{"compound": "Sn3As2Se6", "space_group": "P-3", "method": "HSE06", "calculated band gap [eV]": 0.34}
{"compound": "MgSnHfO4", "space_group": "#74", "method": "HSE06", "remark": "doubtful: it includes the strain energy of another functional's geometry", "energy of formation [eV per atom]": -2.58}
{"compound": "GaB2As2Sb", "space_group": "#44", "system": "+1% biaxial (100) strain at constant perpendicular cell length", "method": "r2SCAN", "mean distance to the nearest neighbour [Å]": 2.197, "shortest distance from B to its first shell of neighbours [Å]": 2.103, "longest distance from B to its first shell of neighbours [Å]": 2.321}
{"compound": "Sc2TiN3", "space_group": "#63", "method": "SevenNet-0 (machine-learned potential)", "energy of formation [eV per atom]": -1.90}
{"compound": "SrMnHgGa2", "space_group": "#123", "method": "PBEsol", "reflectance at 589 nm [%]": 46.05, "refractive index at 589 nm": 4.077, "extinction coefficient at 589 nm": 2.110, "refractive index at 193 nm": 0.990, "extinction coefficient at 193 nm": 1.921}
{"compound": "Nb9Cu", "space_group": "#65", "method": "PET-OMat-S (machine-learned potential)", "shear modulus (Hill average) [GPa]": 30.61, "Young's modulus (Hill average) [GPa]": 86.51, "Poisson's ratio (Hill average)": 0.413, "longitudinal speed of sound in a polycrystal [km/s]": 4.960, "transverse speed of sound in a polycrystal [km/s]": 1.907, "elastic Debye temperature [K]": 246.8}
{"compound": "rock-salt InSb", "space_group": "Fm-3m", "system": "at 1 GPa", "method": "r2SCAN", "lattice constant a [Å]": 6.054, "density [g/cm³]": 7.081, "mean distance to the nearest neighbour [Å]": 3.027, "mean distance from the Sb site to its 6 nearest neighbours [Å]": 3.027, "expt.": "InSb (F-43m) at ambient pressure: density = 5.77 g/cm³ (300 K)"}
{"compound": "Hf3Co2Pd2Si5", "space_group": "#25", "method": "MACE-MPA-0 (machine-learned potential)", "volume [Å³ per atom]": 16.6}
{"compound": "Cs2UCl6", "space_group": "P-3m1", "method": "r²SCAN+SOC", "net moment [μB per atom]": 0.21}
{"compound": "Cs2MgCoAg2S4", "space_group": "C222", "method": "PBEsol", "largest spin moment on one atom [μB]": 2.142, "median energy of the optical transitions [eV]": 4.846}
{"compound": "MgZn3C4N8", "space_group": "R-3m", "method": "PBEsol", "energy of formation [eV per atom]": -0.19}
{"compound": "MgCd4O5", "space_group": "#87", "system": "uniaxially strained by +2% along [100]", "method": "PBEsol", "volume [Å³ per atom]": 12.5}
{"compound": "In3SnBi", "space_group": "P21/m", "method": "HSE06", "remark": "doubtful", "density of states within about 0.2 eV of the Fermi level [states/eV per atom]": 0.239}
{"compound": "LiBa2PtO6", "space_group": "#123", "method": "PBEsol", "volume [Å³ per atom]": 13.0}
{"compound": "NaHSe (sodium hydrogen selenide)", "space_group": "#12", "method": "N12", "long-wavelength refractive index (mean over directions)": 1.750}
{"compound": "Mg5S3Se2", "space_group": "#71", "method": "PBEsol", "density [g/cm³]": 3.369, "mean distance to the nearest neighbour [Å]": 2.609, "lattice constant a [Å]": 3.735, "lattice constant b [Å]": 5.297, "lattice constant c [Å]": 18.72, "mean distance from the Mg site to its 6 nearest neighbours [Å]": 2.646}